According to optB88-vdW//rev-vdW-DF2, the SiH3SiHSiH3* → SiH3SiH* + SiH3* step on the Si-terminated ZrSi2(021) slab (bulk axes ordered c < a < b) (remark: not checked against measurements; a bond is so stretched that an adsorbate may be little more than its pieces) has a reaction energy (each species adsorbed separately) of -0.80 eV.

At the LC-ωPBE-D3(BJ)/SMD//B3LYP-D4 level, the aqueous-phase reaction of HF2⁻ with Ge(GeH3)3-GeH3 (Ge cluster model) that breaks the Ge-Ge bond (3 further explicit waters, etchant at 1 mol/L, direct path with no adduct) (remark: this method missed its lab check) shows a Gibbs energy of the reactant complex relative to the separated reactants (25 °C) of 28.5 kJ/mol, a Gibbs energy of the intermediate relative to the separated reactants (with the bond broken and a new group on the center, 25 °C) of 177.5 kJ/mol, a Gibbs energy of the second transition state relative to the separated reactants (2 H transfers, 25 °C) of 181.7 kJ/mol and a Gibbs energy of the product complex relative to the separated reactants (25 °C) of 52.2 kJ/mol.

According to PBEsol (partly with r2SCAN force constants) + T-matrix and Boltzmann transport, the Co_B defect in zinc-blende boron nitride (charge -1, 3 unpaired electrons, no free-carrier scattering, 1e20 defects/cm³) (remark: the same calculation in r2SCAN missed its lab check on dopants that give free carriers; leaves out scattering by the defect's spin or reorientation) has a lattice thermal conductivity at 300 K (with only the defect's mass change) of 384 W/(m K).

At the LAK on r2SCAN+rVV10 geometries level, 2H-stacked WSe2 (P63/mmc) in which arsenic substitutes for 1.56% of the selenium atoms (impurity density 5.0×10²⁰ cm⁻³) (bulk layered crystal, periodic array of neutral dopants, at the undoped r2SCAN+rVV10 lattice, no spin-orbit coupling) (remark: not checked against measurements; the sampled k-points may miss some valleys) shows a Fermi level below the valence band edge (undoped host with as many holes in jellium) of 0.265 eV.

At the r2SCAN+rVV10 level, InMe3 adsorbed on amorphous SiO2 with 4.1 F per nm² (coverage 0.69 per nm², intact) (remark: not checked against measurements; one small patch, and a learned potential made the glass; the surface is metastable, as it has a lower form) shows an adsorption energy (negative if bound) of -0.60 eV.

According to r²SCAN, a Ga atom (bonded to 4 O; 3.45 Å from the defect) at interstitial H (charge -1; as a hydroxyl; nearest metals Ga at 2.4 Å, In at 2.6 Å, In at 2.7 Å, In at 3.2 Å and In at 3.2 Å) in In-Ga-Zn oxide (amorphous, 2:2:1 metal atomic ratio) (remark: not checked against measurements; a learned potential made the glass; metals trap two of the electrons, and in HSE06 such forms are almost never as stable as charge +1; includes a lasting rearrangement of the glass; without the cell's charged background, about 0.2 eV higher per unit of positive charge; with the core hole its sign may differ) has an initial-state Ga 1s binding-energy shift (relative to its element's mean in the defect-free film) of -0.01 eV and an initial-state Ga 1s binding-energy shift (relative to the same atom without the defect) of -0.21 eV.

At the ωB97M-V//ωB97X-D3(BJ) level, gaseous Mn(O2CH) (name: (formato)manganese) shows a Mn 4s share of the extra electron's orbital in the relaxed anion of 79 %, a Mn 3d share of the extra electron's orbital in the relaxed anion of 5 %, a O 2p share of the extra electron's orbital in the relaxed anion of 4 %, a share of the extra electron's orbital in the relaxed anion that lies outside the free atoms' occupied shells of 10 % and a root-mean-square radius of the extra electron's orbital in the relaxed anion of 2.3 Å.

At the r²SCAN level, the Fe_i defect in germanium (charge +1, 3 unpaired electrons) (remark: rough, as its electronic state depends on the k-points; rough, as an atom is too loosely held to be harmonic) shows an on-site force constant of Fe (softest direction) of 2.4 eV/Å², an on-site force constant of Fe (intermediate direction) of 2.6 eV/Å² and an on-site force constant of Fe (stiffest direction) of 5.9 eV/Å².

According to harmonic transition-state theory on RPBE//rev-vdW-DF2, the reaction Al(CH3CH(CH2)CH3)(Me-amd)* → Al(CH3CH(CH2)CH3)* + Me-amd* on Al/Ir-terminated IrAl(110) (Me-amd: N,N'-dimethylacetamidinate) has a log10 of the forward rate constant in s⁻¹ (200 °C) of 4.7, a log10 of the forward rate constant in s⁻¹ (300 °C) of 6.0, a log10 of the forward rate constant in s⁻¹ (400 °C) of 7.0 and a log10 of the backward rate constant in s⁻¹ (300 °C, per site at unit coverages) of 5.7.

At the transition-state theory on r2SCAN-D4//PBE0-D3(BJ) level, the gas-phase reaction SiMe3(NEt2) + HF → SiMe3F + HNEt2 (remark: not checked against measurements; the barrier from the reactants' complex may be much higher) shows a log10 of the rate per molecule in s⁻¹ under 100 Pa of the co-reactant (200 °C) of 1.2, a log10 of the rate per molecule in s⁻¹ under 100 Pa of the co-reactant (300 °C) of 1.3 and a log10 of the rate per molecule in s⁻¹ under 100 Pa of the co-reactant (400 °C) of 1.4.

At the HSE level, wurtzite Zn0.67Mg0.33O:Sc with 4.17% cation-site substitution and 2.08% of cation sites vacant for charge compensation (stress-free, one quasi-random Zn29Mg16Sc2O48 cell, single domain) (remark: not checked against measurements) shows a piezoelectric constant e31 of -0.39 C/m², a piezoelectric constant e15 of -0.37 C/m² and a piezoelectric constant e31,f of a clamped film of -2.19 C/m².

At the r²SCAN level, an Mo atom inserted into amorphous TaB2 (relaxed from the largest voids, mean over sites) (remark: a learned potential made the glass) shows a Bader charge of Mo (at rest) of 0.56 e, a Bader volume of Mo (at rest) of 13.0 Å³, a magnetic moment of Mo (at rest) of 0.0 μB and a distance from Mo to its nearest atom (at rest) of 2.14 Å.

According to ωB97M-V//PBE0-D3(BJ), the gas-phase reaction Ga(nBu)Cl2 → GaHCl2 + C4H8 (C4H8: 1-butene) (remark: this method missed its lab check) has an activation enthalpy at 298 K (one step) of 176.1 kJ/mol, a Gibbs energy of activation at 298 K and 1 bar (one step) of 178 kJ/mol, a Gibbs energy of activation at 500 K and 1 bar (one step) of 179 kJ/mol and a Gibbs energy of activation at 700 K and 1 bar (one step) of 180 kJ/mol.

At the ωB97M-V//ωB97X-D3(BJ) level, the gas-phase dissociation InH2(OiPr) → InH(OiPr) + H (remark: not checked against measurements) shows a bond dissociation energy at 0 K of 2.97 eV.

According to r²SCAN, an H-occupied O vacancy in amorphous Ga-Zn oxide with Ga:Zn = 5:1 (24 sampled sites that can trap electrons, Fermi level at the conduction band minimum) (remark: a learned potential made the glass; not checked against measurements) has a share of sites whose stable charge is +1 of 83 % and a share of sites whose stable charge is -1 of 17 %.

At the optB88-vdW//rev-vdW-DF2 level, N2H4 adsorbed on Ru(0001) precovered with 9.8 NH per nm² (1.02 nm² cell) (remark: the same calculation in rev-vdW-DF2 missed its lab check on clean surfaces; the layer rearranges into a higher form than its reference, and a lower one may exist) shows an adsorption energy (negative if bound) of -0.76 eV and a change in adsorption energy from the clean surface (positive if weaker) of 0.92 eV.

At the PBEsol + Landauer transport level, Mn_Mo at the (112)[1-10] STGB in C11b MoSi2 (1.22 solute atoms per nm²) (remark: the same calculation in r2SCAN missed its lab check on pure metals' clean boundaries; the functionals differ widely on the added resistance; what a magnetic solute adds depends strongly on the functional; the functionals differ on the solute's moment; may not be converged; sensitive to the cell, as the crystal has few channels; its magnetic state is unsure) shows a specific resistance added to the clean boundary's of 1.1 fΩ m², a specific resistance of 14.8 fΩ m², a mean electron reflection probability of 68.1 % and a Landauer conductance per area of 0.04602 ×10¹⁵ S/m².

At the r2SCAN-D4//ωB97X-D3(BJ) level, the gas-phase ligand exchange SiH3N(CH3)2 + SiH2Cl2 → SiH3Cl + SiH2ClN(CH3)2 (remark: not checked against measurements) shows an activation enthalpy at 298 K (from separated reactants, singlet path) of 35.6 kJ/mol.

At the transition-state theory on HSE06-D3(BJ)//r2SCAN+rVV10 level, bis(acetylacetonato)dioxomolybdenum adsorbed on AlN(0001) with 75% of the surface Al atoms bearing NH2 and 25% bearing NH3 (1.00 nm² cell) (remark: not checked against measurements; crowded by its periodic images; the polar slab has an unscreened field) shows a Arrhenius activation energy of molecular desorption (250 °C) of 0.99 eV, a log10 of the rate constant of molecular desorption in s⁻¹ (150 °C) of 7.3, a log10 of the rate constant of molecular desorption in s⁻¹ (250 °C) of 9.6, a log10 of the rate constant of molecular desorption in s⁻¹ (350 °C) of 11.1 and a log10 of the rate constant of molecular desorption in s⁻¹ (450 °C) of 12.2.

At the DD-PBE0 on HSE06 geometries level, the B_Ge defect in α-quartz germanium dioxide (charge +1, spin 1, about C1 symmetry) (remark: a lower, rearranged state exists) shows a net spin on all the B atoms of -0.04 electrons, a net spin on all the Ge atoms of -0.02 electrons and a net spin on all the O atoms of 2.06 electrons.

According to r²SCAN, an O atom (bonded to 1 In, 1 Ga and 1 Zn; 3.03 Å from the defect) at an O vacancy (charge 0; the missing O was bonded to 1 In, 1 Ga and 1 Zn; nearest metals Zn at 1.4 Å, Ga at 1.7 Å, In at 1.9 Å, Zn at 2.8 Å and Zn at 3.4 Å) in InGaZnO4 (amorphous, low density, 5.53 g/cm³) (remark: such values missed their lab check; a learned potential made the glass) has a quadrupole coupling C_Q of ¹⁷O of 4.19 MHz and a field-gradient asymmetry η of 0.78.

According to optB88-vdW//rev-vdW-DF2, MoF2 adsorbed on Mo/N-terminated β-Mo2N(001) (remark: the same calculation in rev-vdW-DF2 missed its lab check) has a formation energy (against Mo(s), HF(g) and H2(g)) of -2.11 eV.

According to r2SCAN-D4/SMD//B3LYP-D4, Al–O bond cleavage in Al(OH)2(H2O)-OAl(OH)2(H2O) (a cluster model of Al2O3) by H2O2 in aqueous solution with the reagent's O–O bond left intact (3 further explicit waters, etchant at 1 mol/L, a path on which the metal first binds the new group) (remark: this method missed its lab check; includes the metal's uptake of water; the metal may hold too few waters; forms with a further bridge, which can be much lower, were left out) has a Gibbs energy of the product complex relative to the separated reactants (25 °C) of -3.5 kJ/mol.

According to HISS, interstitial H near the interface of a-SiO2 on a-InGaZnO4 (interface model 2) (3.1 Å into the amorphous InGaZnO4 from interface 1, bonded to 1 O at charge +1, bonded to 1 Zn at charge -1) (remark: one site in one model; one charge is only metastable; the glass itself may hold the carrier; its depth differs with its charge; the same calculation in HSE06 missed its lab check) has a transition level above valence band of amorphous InGaZnO4 (+1/-1) of 4.08 eV.